formula	case	theory	remark	potential energy U, with U = 0 for the slab at rest and the projectile infinitely far away [eV]
fluorinated monoclinic HfO2(-111), with 18.3 F per nm²	one impact of a neutral 25 eV Ar atom, incident at 30° from the normal, on a line that passes 1.02 Å from F 1.2 Å above the top and 1.97 Å from F 1.0 Å above the top, slab at 0 K, at the moment of the greatest force on the projectile	r2SCAN+rVV10 on r2SCAN geometries	not checked against measurements; one trajectory, not a mean	6.65
pristine (100) facet of TiN	one impact of a neutral 50 eV Ar atom, incident along the normal, aimed at a point 0.1 Å from the highest Ti atom, on a line that passes 0.10 Å from Ti 0.2 Å below the top and 0.10 Å from N 2.2 Å below the top, slab at 0 K, at the moment of the greatest force on the projectile	r2SCAN	not checked against measurements; one trajectory, not a mean	30.38
(2×1) O overlayer of 0.5 ML coverage on Mo(110), O in threefold hollows	one impact of a neutral 15 eV Ar atom, 0° incidence, aimed 0.1 Å from the midpoint of the widest opening between the uppermost atoms, line of flight 1.57 Å from a Mo atom lying 0.1 Å beneath the top and 1.60 Å from another Mo atom lying 0.1 Å beneath the top, T_slab = 0 K, at the force maximum on the projectile	r2SCAN+rVV10 on r2SCAN geometries	not checked against measurements; one trajectory, not a mean	10.17
tetragonal α-cristobalite SiO2(101) with 4.9 singly hydroxylated Si per nm²	one impact of a neutral 25 eV Ar atom, impinging normally, impact parameters 0.60 Å (H, 0.1 Å above the top) and 1.31 Å (O, 0.3 Å below the top), slab 0 K, at the peak-force instant for the projectile	r2SCAN+rVV10 on r2SCAN geometries	not checked against measurements; one trajectory, not a mean	5.12
fluorine-terminated silicon (100) in the 2×1 reconstruction (one F at each end of every dimer)	one impact of a neutral 25 eV Ne atom, normal incidence, impact parameter 1.31 Å to Si (2.5 Å below the top) and 0.63 Å to another Si (3.9 Å below the top), slab at 0 K, at the instant of peak force on the projectile	r2SCAN+rVV10 on r2SCAN geometries	not checked against measurements; one trajectory, not a mean	14.09
reconstructed β-Si3N4(0001) without any termination	one impact of a neutral 5 eV Cl atom, incident along the normal, aimed at a point 0.1 Å from the highest Si atom, on a line that passes 0.10 Å from Si 0.6 Å below the top and 1.66 Å from N at the top, slab at 0 K, at the moment of the greatest force on the projectile	RPBE on r2SCAN geometries	not checked against measurements; one trajectory, not a mean	3.39
unpassivated a-Al2O3	one impact of a neutral 25 eV Ar atom, 0 K slab, normal-incidence trajectory whose line lies 0.79 Å from O 0.6 Å under the top and 0.88 Å from Al 1.2 Å under the top, taken at the projectile's force maximum	r2SCAN+rVV10 on r2SCAN geometries	not checked against measurements; one trajectory, not a mean; a learned potential made the glass	13.35
free monolayer of h-BN	one impact of a neutral 25 eV Ne atom, incident along the normal, on a line that passes 0.71 Å from B at the top and 0.73 Å from N at the top, slab at 0 K, at the moment of the greatest force on the projectile	r2SCAN	not checked against measurements; one trajectory, not a mean	12.73